Simulation summary

With r2SCAN with half a core hole, we obtain for an O atom (neighbours Ga at 1.90 Å (which has 4 O), In at 2.13 Å (5 O), In at 2.14 Å (5 O); 2.67 Å from the defect) at an O vacancy (charge 0; the missing O was bonded to 1 In, 1 Ga and 1 Zn; nearest metals In at 1.8 Å, Zn at 1.9 Å, Ga at 2.3 Å, In at 2.9 Å and In at 3.5 Å) in a-InGaZnO4 (1 eV broadening, energy scale calibrated to ZnO's measured peak) (remark: not checked against measurements; a learned potential made the glass) an O K-edge XAS peak cross-section (1st of 4 peaks) of 1.34 Mb, an O K-edge XANES peak height (absolute cross section, 2nd of 4 peaks) of 0.88 Mb, an O K-edge XANES peak cross-section (peak 3 of 4) of 0.61 Mb and a photoabsorption cross-section σ at O K-edge peak 4 of 4 of 0.53 Mb. Calculations on an O atom (neighbours Zn at 1.97 Å (which has 4 O), Zn at 2.00 Å (4 O), Zn at 2.05 Å (4 O), Zn at 2.16 Å (4 O); 1.97 Å from the defect) at an O vacancy (charge +2; the missing O was bonded to 2 In and 2 Zn; nearest metals Zn at 1.8 Å, Zn at 2.4 Å, In at 2.6 Å, Zn at 2.6 Å and In at 2.7 Å) in non-crystalline In-Zn oxide of metal composition In:Zn = 1:3 (1 eV broadening, energy scale calibrated to ZnO's measured peak) with r2SCAN with a full core hole (remark: not checked against measurements; a learned potential made the glass) yield an O K-edge XAS peak cross-section (1st of 4 peaks) of 1.05 Mb, an O K-edge XANES peak height (absolute cross section, 2nd of 4 peaks) of 0.81 Mb, an O K-edge XANES peak cross-section (peak 3 of 4) of 0.52 Mb and a photoabsorption cross-section σ at O K-edge peak 4 of 4 of 0.47 Mb. With r2SCAN with half a core hole, we obtain for an O atom (neighbours Ga at 1.85 Å (which has 4 O), Zn at 1.96 Å (4 O), Zn at 2.06 Å (4 O), In at 2.27 Å (6 O); 2.86 Å from the defect) at an O vacancy (charge +2; the missing O was bonded to 1 In, 1 Ga and 2 Zn; nearest metals Zn at 2.4 Å, In at 2.4 Å, Zn at 2.6 Å, Ga at 2.8 Å and Ga at 3.6 Å) in non-crystalline In–Ga–Zn oxide with [In]:[Ga]:[Zn] = 1:1:2 (1 eV broadening, energy scale calibrated to ZnO's measured peak) (remark: not checked against measurements; a learned potential made the glass; includes a lasting rearrangement of the glass) an O K-edge XAS peak cross-section (1st of 5 peaks) of 0.76 Mb, an O K-edge XANES peak height (absolute cross section, 2nd of 5 peaks) of 1.02 Mb, an O K-edge XANES peak cross-section (peak 3 of 5) of 1.04 Mb, a photoabsorption cross-section σ at O K-edge peak 4 of 5 of 0.62 Mb and a photoabsorption cross-section σ at O K-edge peak 5 of 5 of 0.42 Mb. Calculations on an O atom (neighbours In at 2.14 Å (which has 6 O), In at 2.17 Å (6 O), In at 2.20 Å (6 O)) in non-crystalline In–Ga–Zn oxide with [In]:[Ga]:[Zn] = 10:1:1 (defect-free, quenched sample 1, 1 eV broadening, energy scale calibrated to ZnO's measured peak) with LAK with a full core hole on r2SCAN geometries (remark: not checked against measurements; a learned potential made the glass) yield an O K-edge XAS peak cross-section (1st of 3 peaks) of 1.24 Mb, an O K-edge XANES peak height (absolute cross section, 2nd of 3 peaks) of 0.77 Mb and an O K-edge XANES peak cross-section (peak 3 of 3) of 0.38 Mb. Calculations on an O atom (neighbours Ga at 1.89 Å (which has 4 O), Zn at 1.96 Å (4 O), Zn at 2.04 Å (4 O), Zn at 2.09 Å (5 O); 2.46 Å from the defect) at an O vacancy (charge +2; the missing O was bonded to 1 In and 3 Zn; nearest metals Zn at 2.0 Å, Zn at 2.3 Å, In at 2.4 Å, Zn at 2.6 Å and Zn at 3.3 Å) in non-crystalline In–Ga–Zn oxide with [In]:[Ga]:[Zn] = 1:1:4 (1 eV broadening, energy scale calibrated to ZnO's measured peak) with LAK with a full core hole on r2SCAN geometries (remark: not checked against measurements; a learned potential made the glass) yield an O K-edge XAS peak cross-section (1st of 2 peaks) of 1.29 Mb and an O K-edge XANES peak height (absolute cross section, 2nd of 2 peaks) of 0.36 Mb. With r2SCAN with a full core hole, we obtain for an O atom (neighbours Ga at 1.91 Å (which has 5 O), Zn at 1.94 Å (4 O), In at 2.07 Å (6 O)) in amorphous In-Ga-Zn oxide (In:Ga:Zn = 2:1:2) (defect-free, quenched sample 1, 1 eV broadening, energy scale calibrated to ZnO's measured peak) (remark: not checked against measurements; a learned potential made the glass) an O K-edge XAS peak cross-section (1st of 3 peaks) of 1.07 Mb, an O K-edge XANES peak height (absolute cross section, 2nd of 3 peaks) of 0.64 Mb and an O K-edge XANES peak cross-section (peak 3 of 3) of 0.55 Mb. Calculations on an O atom (neighbours In at 2.05 Å (which has 5 O), In at 2.08 Å (6 O), In at 2.11 Å (6 O)) in amorphous In-Ga-Zn oxide (In:Ga:Zn = 4:1:1) (defect-free, quenched sample 3, 1 eV broadening, energy scale calibrated to ZnO's measured peak) with LAK with a full core hole on r2SCAN geometries (remark: not checked against measurements; a learned potential made the glass) yield an O K-edge XAS peak cross-section (1st of 2 peaks) of 0.91 Mb and an O K-edge XANES peak height (absolute cross section, 2nd of 2 peaks) of 0.72 Mb. With LAK with a full core hole on r2SCAN geometries, we obtain for an O atom (of a hydroxyl; neighbours Ga at 2.07 Å (which has 5 O), In at 2.23 Å (6 O), In at 2.25 Å (5 O); H at 0.978 Å; 0.98 Å from the defect) at interstitial H (charge +1; as a hydroxyl; nearest metals Ga at 2.5 Å, In at 2.7 Å, Zn at 2.7 Å, In at 2.9 Å and Ga at 2.9 Å) in non-crystalline In–Ga–Zn oxide with [In]:[Ga]:[Zn] = 1:2:1 (1 eV broadening, energy scale calibrated to ZnO's measured peak) (remark: not checked against measurements; a learned potential made the glass) an O K-edge XAS peak cross-section (1st of 3 peaks) of 1.28 Mb, an O K-edge XANES peak height (absolute cross section, 2nd of 3 peaks) of 1.07 Mb and an O K-edge XANES peak cross-section (peak 3 of 3) of 0.48 Mb. With r2SCAN with a full core hole, we obtain for an O atom (neighbours In at 2.06 Å (which has 5 O), In at 2.09 Å (5 O), In at 2.15 Å (5 O)) in non-crystalline In–Ga–Zn oxide with [In]:[Ga]:[Zn] = 3:1:1 (defect-free, quenched sample 1, 1 eV broadening, energy scale calibrated to ZnO's measured peak) (remark: not checked against measurements; a learned potential made the glass) an O K-edge XAS peak cross-section (1st of 2 peaks) of 1.06 Mb and an O K-edge XANES peak height (absolute cross section, 2nd of 2 peaks) of 0.45 Mb. Calculations on an O atom (neighbours In at 2.03 Å (which has 6 O), In at 2.07 Å (5 O), In at 2.08 Å (5 O)) in non-crystalline In–Ga–Zn oxide with [In]:[Ga]:[Zn] = 4:2:3 (defect-free, quenched sample 1, 1 eV broadening, energy scale calibrated to ZnO's measured peak) with LAK with a full core hole on r2SCAN geometries (remark: not checked against measurements; a learned potential made the glass) yield an O K-edge XAS peak cross-section (1st of 3 peaks) of 0.98 Mb, an O K-edge XANES peak height (absolute cross section, 2nd of 3 peaks) of 0.63 Mb and an O K-edge XANES peak cross-section (peak 3 of 3) of 0.66 Mb. Calculations on an O atom (neighbours Zn at 1.83 Å (which has 3 O), In at 2.09 Å (5 O), In at 2.11 Å (6 O); 2.98 Å from the defect) at an O vacancy (charge +2; the missing O was bonded to 2 In and 2 Zn; nearest metals Zn at 1.9 Å, In at 2.2 Å, In at 2.3 Å, Zn at 2.5 Å and In at 3.6 Å) in non-crystalline In–Ga–Zn oxide with [In]:[Ga]:[Zn] = 3:1:2 (1 eV broadening, energy scale calibrated to ZnO's measured peak) with r2SCAN with half a core hole (remark: not checked against measurements; a learned potential made the glass) yield an O K-edge XAS peak cross-section (1st of 4 peaks) of 1.31 Mb, an O K-edge XANES peak height (absolute cross section, 2nd of 4 peaks) of 0.65 Mb, an O K-edge XANES peak cross-section (peak 3 of 4) of 0.54 Mb and a photoabsorption cross-section σ at O K-edge peak 4 of 4 of 0.52 Mb. With LAK with a full core hole on r2SCAN geometries, we obtain for an O atom (neighbours In at 2.12 Å (which has 5 O), In at 2.15 Å (5 O), In at 2.20 Å (5 O), In at 2.27 Å (6 O)) in non-crystalline In-Ga oxide of metal composition In:Ga = 3:1 (defect-free, quenched sample 4, 1 eV broadening, energy scale calibrated to ZnO's measured peak) (remark: not checked against measurements; a learned potential made the glass) an O K-edge XAS peak cross-section (1st of 3 peaks) of 1.12 Mb, an O K-edge XANES peak height (absolute cross section, 2nd of 3 peaks) of 0.73 Mb and an O K-edge XANES peak cross-section (peak 3 of 3) of 0.72 Mb.